Calculated properties

Formula, Space group, System, Theory, Remark, Result
CaGaON, Pca2_1, temperature: 300, Boltzmann equation in the hybrid HSE06, -, "mean lattice thermal conductivity at 300 K by the Boltzmann equation in HSE06 8.93 W/(m K); lattice thermal conductivity in its worst direction at 300 K by the Boltzmann equation in HSE06 7.15 W/(m K); ratio of the best direction's lattice thermal conductivity to the worst's at 300 K by the Boltzmann equation in HSE06 1.49; mean width of the phonons, as a share of their frequency, at 300 K by the Boltzmann equation in HSE06 2.02 %; share of the lattice thermal conductivity that is tunnelling between modes at 300 K by the Boltzmann equation in HSE06 6.57 %"
MgZnPtO4, Imma, temperature: 300, Boltzmann equation in the hybrid HSE06, -, "mean lattice thermal conductivity at 300 K by the Boltzmann equation in HSE06 33.82 W/(m K); lattice thermal conductivity in its worst direction at 300 K by the Boltzmann equation in HSE06 25.04 W/(m K); ratio of the best direction's lattice thermal conductivity to the worst's at 300 K by the Boltzmann equation in HSE06 1.99; mean width of the phonons, as a share of their frequency, at 300 K by the Boltzmann equation in HSE06 0.80 %; share of the lattice thermal conductivity that is tunnelling between modes at 300 K by the Boltzmann equation in HSE06 1.00 %"
Cs2Mg3SnP4, Cm, temperature: 300, Boltzmann equation in the hybrid HSE06, -, "mean lattice thermal conductivity at 300 K by the Boltzmann equation in HSE06 2.13 W/(m K); lattice thermal conductivity in its worst direction at 300 K by the Boltzmann equation in HSE06 1.28 W/(m K); ratio of the best direction's lattice thermal conductivity to the worst's at 300 K by the Boltzmann equation in HSE06 2.50; mean width of the phonons, as a share of their frequency, at 300 K by the Boltzmann equation in HSE06 1.57 %; share of the lattice thermal conductivity that is tunnelling between modes at 300 K by the Boltzmann equation in HSE06 4.23 %"
CaAs2O6, P-31m, temperature: 300, Boltzmann equation in the hybrid HSE06, -, "mean lattice thermal conductivity at 300 K by the Boltzmann equation in HSE06 17.96 W/(m K); lattice thermal conductivity in its worst direction at 300 K by the Boltzmann equation in HSE06 7.52 W/(m K); ratio of the best direction's lattice thermal conductivity to the worst's at 300 K by the Boltzmann equation in HSE06 3.08; mean width of the phonons, as a share of their frequency, at 300 K by the Boltzmann equation in HSE06 0.81 %; share of the lattice thermal conductivity that is tunnelling between modes at 300 K by the Boltzmann equation in HSE06 1.81 %"
scheelite-type CaZnF4, -, temperature: 300, Boltzmann equation in the hybrid HSE06, -, "mean lattice thermal conductivity at 300 K by the Boltzmann equation in HSE06 2.34 W/(m K); lattice thermal conductivity in its worst direction at 300 K by the Boltzmann equation in HSE06 2.01 W/(m K); ratio of the best direction's lattice thermal conductivity to the worst's at 300 K by the Boltzmann equation in HSE06 1.25; mean width of the phonons, as a share of their frequency, at 300 K by the Boltzmann equation in HSE06 4.82 %; share of the lattice thermal conductivity that is tunnelling between modes at 300 K by the Boltzmann equation in HSE06 24.24 %"
BiMn2O6, P-31m, temperature: 300, Boltzmann equation in the hybrid HSE06, without scattering by spins, mean lattice thermal conductivity at 300 K by the Boltzmann equation in HSE06 7.64 W/(m K); lattice thermal conductivity in its worst direction at 300 K by the Boltzmann equation in HSE06 5.72 W/(m K); ratio of the best direction's lattice thermal conductivity to the worst's at 300 K by the Boltzmann equation in HSE06 1.50
SrCu2O3, Cmmm, temperature: 300, Boltzmann equation in the hybrid HSE06, without scattering by spins, mean lattice thermal conductivity at 300 K by the Boltzmann equation in HSE06 7.82 W/(m K); lattice thermal conductivity in its worst direction at 300 K by the Boltzmann equation in HSE06 4.27 W/(m K); ratio of the best direction's lattice thermal conductivity to the worst's at 300 K by the Boltzmann equation in HSE06 2.56
Zn2ScSbO6, R3, temperature: 300, Boltzmann equation in the hybrid HSE06, -, "mean lattice thermal conductivity at 300 K by the Boltzmann equation in HSE06 4.69 W/(m K); lattice thermal conductivity in its worst direction at 300 K by the Boltzmann equation in HSE06 4.56 W/(m K); ratio of the best direction's lattice thermal conductivity to the worst's at 300 K by the Boltzmann equation in HSE06 1.04; mean width of the phonons, as a share of their frequency, at 300 K by the Boltzmann equation in HSE06 2.72 %; share of the lattice thermal conductivity that is tunnelling between modes at 300 K by the Boltzmann equation in HSE06 9.45 %"
AgZnMn4Se8, F-43m, temperature: 300, Boltzmann equation in the hybrid HSE06, "without scattering by electrons or spins, k-mesh untested; metallic, and in good metals electrons carry most of the heat; the lattice part leaves out scattering by electrons, so may be too high", mean lattice thermal conductivity at 300 K by the Boltzmann equation in HSE06 1.73 W/(m K); lattice thermal conductivity in its worst direction at 300 K by the Boltzmann equation in HSE06 1.73 W/(m K); ratio of the best direction's lattice thermal conductivity to the worst's at 300 K by the Boltzmann equation in HSE06 1.00
Ba2InTaO6, Fm-3m, temperature: 300, Boltzmann equation in the hybrid HSE06, -, "mean lattice thermal conductivity at 300 K by the Boltzmann equation in HSE06 5.59 W/(m K); lattice thermal conductivity in its worst direction at 300 K by the Boltzmann equation in HSE06 5.59 W/(m K); ratio of the best direction's lattice thermal conductivity to the worst's at 300 K by the Boltzmann equation in HSE06 1.00; mean width of the phonons, as a share of their frequency, at 300 K by the Boltzmann equation in HSE06 2.31 %; share of the lattice thermal conductivity that is tunnelling between modes at 300 K by the Boltzmann equation in HSE06 6.88 %"